PBE+D3(BJ) gives a sheet of monoclinic SnPtS$_{2}$Se$_{2}$ (Pm) (number of layers: 2) a theoretical minimum vertical band gap of 1.087 eV.
PET-OMAD-S (machine-learned potential) gives a neutral Al vacancy in hexagonal Nb$_{3}$AlC$_{2}$ (P6$_{3}$/mmc) (48-atom host supercell, chemical potentials taken from the elemental phases) an energy of formation of 2.64 eV.
DFT-PBEsol predicts that Si substituting for Al in Ti4Al2CN (P-3m1) (1 in 8) has an electronic density of states near the Fermi level (within about 0.4 eV) of 0.419 states/eV per atom.
DFT-PBEsol predicts that the (100) facet of tetragonal TiNbO$_{4}$ (I$\bar{4}$m2) (thickness t = 7.8 Å) has a theoretical band gap of 0.00 eV.
DFT-PBE predicts that the (110) facet of cubic mercury(II) telluride (F$\bar{4}$3m) (thickness t = 11.5 Å) (remark: doubtful: it includes the strain energy of another functional's geometry) has a surface energy σ of 0.13 J/m².
vdW-DF2 gives monoclinic IrPtPd$_{2}$Si$_{4}$ (Pm) an electronic density of states near the Fermi level (within about 0.4 eV) of 0.235 states/eV per atom.
DFT-r2SCAN gives the (001) facet of tetragonal Zr$_{2}$Ag (I4/mmm) (thickness t = 6.0 Å) a surface energy σ of 2.46 J/m².
DFT-PBEsol gives SnSi7 (Amm2) a unit-cell parameter a of 3.939 Å, a lattice constant b of 7.885 Å and a c of 11.14 Å.
MACE-MPA-0 (machine-learned potential) gives orthorhombic MgHfZrO$_{5}$ (Amm2) a Hill shear modulus of 57.32 GPa, a Hill-averaged Young's modulus of 149.8 GPa, a maximum zone-centre vibrational frequency of the computational cell of 665.4 1/cm, a Poisson's ratio (Hill) of 0.307, a polycrystalline longitudinal sound velocity of 6.052 km/s and an aggregate shear-wave velocity V$_{S}$ of 3.194 km/s.
DFT-PBE predicts that the (11$\bar{2}$0) facet of hexagonal AgAl (P$\bar{6}$m2) (thickness t = 4.5 Å) has a mean nearest-neighbour distance of 2.658 Å, a geometric slab thickness excluding atomic radii of 2.892 Å and a minimum interatomic distance of 2.653 Å.
PBEsol+D3(BJ) gives the (100) facet of theta-aluminum(III) oxide (C2/m) (thickness t = 11.5 Å) (remark: doubtful: it includes the strain energy of another functional's geometry) a surface energy σ of 1.35 J/m². Experimentally, Al2O3 (phase not stated) has a mean surface energy of 0.905 J/m² (polycrystal).
DFT-HSE06 predicts that the (11$\bar{2}$0) facet of trigonal Al$_{3}$P$_{2}$As (P3m1) (thickness t = 7.9 Å) has a theoretical minimum vertical band gap of 2.181 eV.